Simulation summary

Task: estimate the PET-MAD-S 1.6 (machine-learned potential) result for BaP₂Zr (R3̄m).
Answer: shear modulus (Hill average) 50.67 GPa, Young's modulus (Hill average) 123.5 GPa, elastic constant C11 134.4 GPa, elastic constant C12 31.18 GPa, elastic constant C13 45.57 GPa and elastic constant C33 146.3 GPa

Q: What does DFT (LDA) give for CoIr₃ (I4/mmm) (+2% uniaxial strain along [001])?
A: The magnetic moment is 0.00 μB per atom.